[r2SCAN+rVV10] tantalum iodide Ta3I7 in Cmce, #64: mean electron mass = 3.90 m_e